DFT results

HfFe6Ga6 intermetallic (Immm)
functional: DFT-r2SCAN
average volume of hafnium atoms by Bader partitioning: 14.6 Å3
average volume of iron atoms by Bader partitioning: 12.3 Å3
average volume of gallium atoms by Bader partitioning: 15.2 Å3

lanthanum yttrium cobalt silicide (LaYCo2Si4) (Pm)
functional: DFT-r2SCAN
average volume of lanthanum atoms by Bader partitioning: 20.3 Å3
average volume of yttrium atoms by Bader partitioning: 15.2 Å3
average volume of cobalt atoms by Bader partitioning: 14.5 Å3
average volume of silicon atoms by Bader partitioning: 17.9 Å3

C5H13KN2O9P2 (P-1)
functional: r²SCAN+rVV10
average volume of potassium atoms by Bader partitioning: 19.2 Å3
average volume of carbon atoms by Bader partitioning: 9.2 Å3
average volume of phosphorus atoms by Bader partitioning: 3.5 Å3
average volume of oxygen atoms by Bader partitioning: 17.5 Å3
average volume of nitrogen atoms by Bader partitioning: 11.8 Å3
average volume of hydrogen atoms by Bader partitioning: 3.3 Å3

cesium manganese telluride (CsMnTe2) (C2/m)
functional: r²SCAN+rVV10
average volume of cesium atoms by Bader partitioning: 37.6 Å3
average volume of manganese atoms by Bader partitioning: 13.9 Å3
average volume of tellurium atoms by Bader partitioning: 43.0 Å3

VCoAl5 intermetallic (P4/mmm)
functional: DFT-r2SCAN
average volume of vanadium atoms by Bader partitioning: 13.4 Å3
average volume of cobalt atoms by Bader partitioning: 28.7 Å3
average volume of aluminum atoms by Bader partitioning: 12.3 Å3

Li4Au2CdAl intermetallic (P-4m2)
functional: DFT-r2SCAN
average volume of lithium atoms by Bader partitioning: 3.6 Å3
average volume of gold atoms by Bader partitioning: 36.8 Å3
average volume of cadmium atoms by Bader partitioning: 25.8 Å3
average volume of aluminum atoms by Bader partitioning: 12.1 Å3

C15H5BBr2Cl4F2N2O (P-1)
functional: r²SCAN+rVV10
average volume of chlorine atoms by Bader partitioning: 29.2 Å3
average volume of fluorine atoms by Bader partitioning: 16.0 Å3

BaPtSi (P21/c)
functional: DFT-r2SCAN
average volume of barium atoms by Bader partitioning: 27.6 Å3
average volume of platinum atoms by Bader partitioning: 29.6 Å3
average volume of silicon atoms by Bader partitioning: 20.3 Å3